Computed values

Crystal & Symmetry & experimental value & Method & Remark & Result \\
\hline
Fe2IrRh3Pt3 & Cm & - & PBEsol & not the ground state & ρ 16.14 g/cm3; average nearest-neighbor distance 2.638 Å; unit cell dimension a 8.440 Å; lattice constant b 3.821 Å; cell length c 8.036 Å; β (conventional cell) 108.0 degrees \\
Ta4Nb2Mo & Cmmm & - & r2SCAN & - & ρ 13.17 g/cm3; average nearest-neighbor distance 2.688 Å; unit cell dimension a 5.226 Å; lattice constant b 8.905 Å; cell length c 5.448 Å; average bond length from Nb to its 4 closest atoms 2.597 Å \\
Pd3Tl2SeS & R3m & - & r2SCAN & - & ρ 9.611 g/cm3; average nearest-neighbor distance 2.528 Å; unit cell dimension a 5.867 Å; cell length c 14.59 Å; average bond length from Se to its 3 closest atoms 2.460 Å; average bond length from S to its 3 closest atoms 2.338 Å \\
rhombohedral Ag3AuIn4O8 & #166 & - & HSE06 & - & ρ 7.770 g/cm3; average nearest-neighbor distance 2.101 Å; unit cell dimension a 6.599 Å; cell length c 18.84 Å; average bond length from Ag to its 2 closest atoms 2.097 Å; average bond length from Au to its 2 closest atoms 2.021 Å \\
SrAlInGe2O8 & P3 & - & r2SCAN & - & ρ 4.100 g/cm3; average nearest-neighbor distance 1.818 Å; unit cell dimension a 5.470 Å; cell length c 7.859 Å; average bond length from Al to its 4 closest atoms 1.773 Å; average bond length from In to its 4 closest atoms 2.023 Å \\
monoclinic Mg3YScCo2 & #12 & - & r2SCAN & - & ρ 3.792 g/cm3; average nearest-neighbor distance 2.668 Å; unit cell dimension a 7.258 Å; lattice constant b 7.479 Å; cell length c 10.63 Å; β (conventional cell) 99.84 degrees \\
Sr2PoS & P4/mmm & - & r2SCAN & - & ρ 5.037 g/cm3; average nearest-neighbor distance 3.249 Å; average bond length from Po to its 6 closest atoms 3.249 Å; average bond length from S to its 6 closest atoms 3.249 Å \\
Ni2Co5Ru3 & Amm2 & - & PBEsol & - & ρ 10.59 g/cm3; average nearest-neighbor distance 2.483 Å; unit cell dimension a 3.553 Å; lattice constant b 3.548 Å; cell length c 17.80 Å; average bond length from Ru to its 12 closest atoms 2.526 Å \\
rhombohedral Zn2Cr3AlSe8 & #166 & - & HSE06 & - & ρ 5.337 g/cm3; average nearest-neighbor distance 2.488 Å; unit cell dimension a 7.471 Å; cell length c 18.26 Å; average bond length from Zn to its 4 closest atoms 2.468 Å \\
orthorhombic Ni10Au2In3Co & #47 & - & PBEsol & - & ρ 11.12 g/cm3; average nearest-neighbor distance 2.552 Å; unit cell dimension a 5.368 Å; lattice constant b 5.404 Å; cell length c 7.125 Å; average bond length from In to its 12 closest atoms 2.661 Å \\
monoclinic HfZrTiPtS8 & #10 & - & HSE06+D3 & - & ρ 5.055 g/cm3; average nearest-neighbor distance 2.460 Å; unit cell dimension a 6.119 Å; lattice constant b 3.551 Å; cell length c 11.63 Å; β (conventional cell) 90.23 degrees \\
SrAs2Se4 & P1 & - & r2SCAN & - & ρ 4.411 g/cm3; average nearest-neighbor distance 2.472 Å; unit cell dimension a 5.942 Å; lattice constant b 6.152 Å; cell length c 6.214 Å; nearest-neighbor distance averaged over Se atoms 2.390 Å \\
BaFeNiP2O8 & R3 & - & r2SCAN & - & ρ 4.654 g/cm3; average nearest-neighbor distance 1.722 Å; unit cell dimension a 4.833 Å; cell length c 23.38 Å; average bond length from Fe to its 6 closest atoms 2.103 Å; average bond length from Ni to its 6 closest atoms 2.076 Å \\
Sc8Fe3RuPd4 & I4/mmm & - & r2SCAN & - & ρ 6.618 g/cm3; average nearest-neighbor distance 2.742 Å; unit cell dimension a 6.439 Å; cell length c 12.76 Å; average bond length from Ru to its 8 closest atoms 2.738 Å; average bond length from Fe to its 8 closest atoms 2.717 Å \\
tetragonal Hf2FePdSb2 & #122 & - & HSE06 & - & ρ 10.81 g/cm3; average nearest-neighbor distance 2.636 Å; unit cell dimension a 6.188 Å; cell length c 12.24 Å; average bond length from Pd to its 8 closest atoms 2.721 Å \\
monoclinic PtPdV6Ge4 & #6 & - & r2SCAN & - & ρ 8.830 g/cm3; average nearest-neighbor distance 2.513 Å; unit cell dimension a 5.287 Å; lattice constant b 4.130 Å; cell length c 7.755 Å; β (conventional cell) 94.42 degrees \\
monoclinic Ni3B2 & #12 & Ni3B2 (phase not stated): density 7.5 g/cm³ (pycnometric) & PBEsol & - & ρ 7.876 g/cm3; average nearest-neighbor distance 1.973 Å; average bond length from Ni to its 4 closest atoms 2.108 Å \\
Ca4BiAsO & Cmcm & - & r2SCAN & - & ρ 4.409 g/cm3; average nearest-neighbor distance 2.659 Å; unit cell dimension a 6.546 Å; lattice constant b 16.10 Å; cell length c 6.578 Å; average bond length from Bi to its 9 closest atoms 3.279 Å \\
triclinic Ti3NbMo2Al4 & #1 & - & r2SCAN & - & ρ 5.560 g/cm3; average nearest-neighbor distance 2.642 Å; unit cell dimension a 5.277 Å; lattice constant b 5.277 Å; cell length c 6.864 Å; average bond length from Ti to its 14 closest atoms 2.936 Å \\
monoclinic SnPb2CdTe4 & #10 & - & PBEsol & - & ρ 7.762 g/cm3; average nearest-neighbor distance 3.092 Å; unit cell dimension a 7.650 Å; lattice constant b 4.441 Å; cell length c 7.722 Å; β (conventional cell) 109.5 degrees \\
Tl3Al3Se4Te2 & Cm & - & r²SCAN+D3(BJ) & - & ρ 5.827 g/cm3; average nearest-neighbor distance 2.550 Å; unit cell dimension a 17.16 Å; lattice constant b 4.039 Å; cell length c 12.58 Å; β (conventional cell) 124.2 degrees \\
MnV5Co8Ga2 & Amm2 & - & r2SCAN & - & ρ 8.067 g/cm3; average nearest-neighbor distance 2.448 Å; unit cell dimension a 5.754 Å; lattice constant b 5.740 Å; cell length c 11.47 Å; average bond length from Mn to its 8 closest atoms 2.489 Å \\
monoclinic Ti3NbAl8 & #8 & - & r2SCAN & - & ρ 3.969 g/cm3; average nearest-neighbor distance 2.714 Å; unit cell dimension a 7.819 Å; lattice constant b 7.969 Å; cell length c 6.381 Å; β (conventional cell) 107.8 degrees \\
triclinic MoFeCo3 & #1 & - & r2SCAN & - & ρ 9.098 g/cm3; average nearest-neighbor distance 2.476 Å; average bond length from Fe to its 14 closest atoms 2.705 Å; average bond length from Co to its 14 closest atoms 2.704 Å \\